PBEsol run on AlYSi(100) surface (Cmcm), 8.0 Å film finished: work function Φ = 3.58 eV
MACE-MPA-0 (machine-learned potential) run on HfSiC2 (R3m), neutral Si interstitial, 28-atom cell, from the pure elements finished: formation enthalpy = -2.09 eV